Calculated properties

Q: What does r2SCAN give for Zn2MgSSe2 (100) (I-4m2, No. 119) (d_slab = 6.0 Å)?
A: The theoretical minimum direct band gap is 2.641 eV.

Q: What does r2SCAN give for Sb at the Se position (Sb_{Se}) (site 2 of 3) in Zn4Cd2S3Se3 (Pm, No. 6) (1 of 6 replaced)?
A: The lattice parameter a is 7.056 angstrom, the unit-cell parameter b is 3.939 angstrom, the c is 10.08 angstrom, the ⟨d⟩ from the doped site to its 4 NNs is 2.643 angstrom and the relative variation of the volume per atom is 1.644 %.

Q: What does PBEsol give for Au5Hf3 (P4/mmm, No. 123)?
A: The N(E) within ~0.4 eV of E_F is 0.518 states/eV per atom.

Q: What does r2SCAN give for Nb substituting for Ta in TaIrCo (P63/mmc) (25% Nb)?
A: The lattice parameter a is 4.232 angstrom, the c is 5.336 angstrom, the ⟨d⟩ from the doped site to its 11 NNs is 2.671 angstrom and the relative variation of the volume per atom is 0.075 %.

Task: estimate the PET-OMat-S (machine-learned potential) result for Ba3SrTiCoO8 (Amm2).
Answer: isotropic aggregate V_S 3.007 km/s and elastic-constant Debye temperature T_D 403.6 K

Task: estimate the PBEsol result for neutral antisite Rh on the Ge sublattice (Rh_{Ge}) (site 3 of 3) in PdRh3Sr2Ge4 (P-4m2, No. 115) (30-site supercell).
Answer: N(E) within ~0.4 eV of E_F 0.596 states/eV per atom

Q: What does r2SCAN give for In4Zr5Hf (110) (P4/mmm, No. 123) (d_slab = 4.4 Å)?
A: The N(E) within ~0.2 eV of E_F is 1.724 states/eV per atom.

Q: What does rVV10 give for Pt3S2Se2Te2 (P3m1)?
A: The N(E) within ~0.4 eV of E_F is 0.363 states/eV per atom.

Task: estimate the PBEsol result for Co at the Fe position (Co_{Fe}) (8-fold site) in Al6Fe5 (C2/m, No. 12) (1 of 15 replaced).
Answer: lattice parameter a 7.056 angstrom, unit-cell parameter b 11.85 angstrom, c 3.980 angstrom, ⟨d⟩ from the doped site to its 8 NNs 2.425 angstrom and relative variation of the volume per atom -0.309 %

Task: estimate the r²SCAN+rVV10 result for a neutral Fe vacancy defect (Vac_{Fe}) in Ir2FeMg (Fm-3m, No. 225) (32-site supercell).
Answer: N(E) within ~0.4 eV of E_F 0.632 states/eV per atom, spin polarization P close to the Fermi level 18.37 %, net spin magnetic moment per cell 29.77 Bohr magnetons and largest on-site spin moment 3.365 Bohr magnetons

Task: estimate the rev-vdW-DF2 result for In substituting for Pb in alpha-PbO (P4/nmm) (1 in 16).
Answer: theoretical HOMO-LUMO gap 0.442 eV

Task: estimate the PBEsol+D3(BJ) result for PbMg2SiP4 (I-4, No. 82).
Answer: V/N 23.1 Å³ per atom

Task: estimate the LDA result for Hg at the B position (Hg_{B}) in CuBC4N4 (P-43m, No. 215) (1 of 4 replaced).
Answer: net spin magnetic moment per cell 0.999 Bohr magnetons and largest on-site spin moment 0.185 Bohr magnetons

Q: What does PBEsol give for monoclinic Cu2SiS3 (010) (Cc, No. 9) (d_slab = 11.0 Å)?
A: The surface energy is 0.49 J m-2.

Task: estimate the r2SCAN result for Ga4Ag5 (110) (I4/mmm, No. 139) (d_slab = 21.0 Å).
Answer: N(E) within ~0.2 eV of E_F 0.297 states/eV per atom

Q: What does HSE06 give for Sn at the Al position (Sn_{Al}) in Pb2AlZr5 (C2/c, No. 15) (1 of 4 replaced)?
A: The ΔE_sub is -0.38 eV.

Q: What does HSE06 give for Te at the Se position (Te_{Se}) (site 1 of 3) in W3TaS2Se6 (Pmm2, No. 25) (1 of 12 replaced)?
A: The N(E) within ~0.4 eV of E_F is 0.262 states/eV per atom.

Task: estimate the r2SCAN result for a neutral Mg vacancy (next to 7 Ag and 1 Au) in Mg3AuAg2 (P-3m1) (36-atom cell).
Answer: average outward movement of the atoms coordinating the defect site -0.257 angstrom and maximum host-atom displacement 0.451 angstrom

Q: What does vdW-DF2 give for La6SbBiAs4 (C2, No. 5) (remark: doubtful: it includes the strain energy of another functional's geometry)?
A: The ΔE_mix vs. C2/m La6SbBi5 and C2/m La6SbAs5 is 18.30 meV atom⁻¹.

Q: What does r2SCAN give for a (101)-oriented film of ZrScSe (roughly 10 angstroms thick, using the ordered phase's crystallographic axes)?
A: The N(E) within ~0.2 eV of E_F is 0.922 states/eV per atom.

Q: What does MACE-MPA-0 (machine-learned potential) give for AlGaAsSb (100) (Pmm2, No. 25) (d_slab = 14.6 Å)?
A: The surface energy is 0.51 J m-2.

Q: What does MVS give for a neutral As-on-In antisite (site 1 of 3) in In5As3Sb2 (C2/m) (30-atom cell)?
A: The N(E) within ~0.4 eV of E_F is 0.401 states/eV per atom.

Q: What does HSE06 give for Ge at the Sn position (Ge_{Sn}) in SnSrO3 (Imma, No. 74) (1 of 6 replaced)?
A: The ΔE_sub is 0.28 eV.

Q: What does PBEsol give for Bi2RuSc6 (P-62m, No. 189)?
A: The N(E) within ~0.4 eV of E_F is 1.007 states/eV per atom.

Task: estimate the r²SCAN+D3(BJ) result for a neutral Br vacancy in Li2HfBr6 (P-31m) (27-atom cell).
Answer: net spin magnetic moment per cell 0.999 Bohr magnetons and largest on-site spin moment 0.335 Bohr magnetons

Task: estimate the PBEsol result for MnCa5P4 (Cm, No. 8) (remark: not the ground state).
Answer: enthalpy of formation -0.97 eV per atom

Task: estimate the r2SCAN result for Pb substituting for Si in LaRh6Si3Sb (P-6m2) (1 in 9).
Answer: ΔE_sub 1.95 eV

Q: What does r2SCAN give for a neutral Zn vacancy defect (Vac_{Zn}) (site 3 of 6) in Zn3CdS3Te (P3m1, No. 156) (48-site supercell) (remark: doubtful)?
A: The theoretical maximum gap around the Fermi energy is 0.554 eV.

Q: What does r2SCAN give for Na at the Ca position (Na_{Ca}) (6-fold site) in RuLaCa2O6 (Pc, No. 7) (1 of 8 replaced) (remark: not the ground state)?
A: The ΔE_sub is 3.94 eV.

Task: estimate the PBEsol result for Mn at the Co position (Mn_{Co}) (site 2 of 9) in Co9Ir5 (P3m1, No. 156) (11.1% Mn substitution).
Answer: N(E) within ~0.4 eV of E_F 1.108 states/eV per atom, spin polarization P close to the Fermi level -14.74 %, net spin magnetic moment per cell 13.16 Bohr magnetons and largest on-site spin moment 1.718 Bohr magnetons

Q: What does r2SCAN give for the (100) surface of Pd8AgZn2 (C2/m) (19.6 Å film)?
A: The E_vac − E_F is 4.71 eV.

Task: estimate the HSE06 result for Li3SbNi2O6 (010) (C2/m, No. 12) (d_slab = 13.4 Å).
Answer: valence band maximum below the vacuum level 6.13 eV